DFT results

gas-phase reaction CH2NH → HCN + H2
functional: RPBE//PBE0-D3(BJ)
remark: the same calculation in ωB97M-V missed its lab check on main-group barriers
activation enthalpy at 298 K (one step): 366.7 kJ/mol